Simulation summary

Formula	Space group	Theory	Result
CuInO(PO4)	#62	r²SCAN	electron effective mass for density of states calculations 9.0 m_e; conduction band effective density of states Nc at 300 K 6.8e+20 per cm³; energy difference from the first conduction band to the next with the same spin 0.00 eV; mh 5.7 m_e; density of states effective mass of holes 4.9 m_e; effective valence band density of states (300 K) 2.7e+20 per cm³
RbKSr2Bi2	P4mm	r²SCAN+rVV10	electron effective mass for density of states calculations 0.19 m_e; conduction band effective density of states Nc at 300 K 2.2e+18 per cm³; energy separation between the two lowest conduction bands 1.25 eV; mh 4.1 m_e; density of states effective mass of holes 4.1 m_e; effective valence band density of states (300 K) 2.1e+20 per cm³
Ca2ThH8	#71	r²SCAN	electron effective mass for density of states calculations 1.7 m_e; conduction band effective density of states Nc at 300 K 5.4e+19 per cm³; energy separation between the two lowest conduction bands 1.53 eV; mh 0.61 m_e; density of states effective mass of holes 1.2 m_e; effective valence band density of states (300 K) 3.1e+19 per cm³
C16H22O2	P-1	r²SCAN+rVV10	electron effective mass for density of states calculations 9.4 m_e; conduction band effective density of states Nc at 300 K 7.2e+20 per cm³; energy separation between the two lowest conduction bands 0.04 eV; density of states effective mass of holes 16 m_e; effective valence band density of states (300 K) 1.6e+21 per cm³; energy separation between the two highest valence bands 0.08 eV
CaCo2O4	#63	r²SCAN+U	electron effective mass for density of states calculations 23 m_e; conduction band effective density of states Nc at 300 K 2.7e+21 per cm³; energy difference from the first conduction band to the next with the same spin 0.00 eV; mh 2.4 m_e; density of states effective mass of holes 4.8 m_e; effective valence band density of states (300 K) 2.7e+20 per cm³
Cs3Ce2PuSe6	#12	r²SCAN+rVV10	electron effective mass for density of states calculations 12 m_e; conduction band effective density of states Nc at 300 K 1e+21 per cm³; energy difference from the first conduction band to the next with the same spin 0.06 eV; spin splitting between the conduction band edges 0.60 eV; density of states effective mass of holes 15 m_e; effective valence band density of states (300 K) 1.5e+21 per cm³
BaCu2S2	#70	r²SCAN	electron effective mass for density of states calculations 0.83 m_e; conduction band effective density of states Nc at 300 K 1.9e+19 per cm³; energy separation between the two lowest conduction bands 0.00 eV; mh 0.95 m_e; density of states effective mass of holes 1.9 m_e; effective valence band density of states (300 K) 6.5e+19 per cm³
Na2TlSn2Cl7	#44	r²SCAN+rVV10	electron effective mass for density of states calculations 1.2 m_e; conduction band effective density of states Nc at 300 K 3.3e+19 per cm³; energy separation between the two lowest conduction bands 0.14 eV; mh 0.42 m_e; density of states effective mass of holes 1.0 m_e; effective valence band density of states (300 K) 2.6e+19 per cm³